Simulation summary

Within r2SCAN+rVV10, C8H11N3O4 (space group No. 4) is found to have an electron density of states mass of 9.7 m_e, an effective density of conduction states at 300 K of 7.6e+20 per cm³, a distance to the next conduction band of 0.00 eV, a hole mass of 22 m_e, a hole density of states mass of 9.9 m_e and an effective density of valence states at 300 K of 7.8e+20 per cm³. BaAu2GaGe (space group No. 129) was studied in r²SCAN, where its mean Bader charge (Ba) equals 1.33 e, its mean Bader charge (Au) equals -0.88 e, its mean Bader charge (Ga) equals 0.39 e and its mean Bader charge (Ge) equals 0.06 e.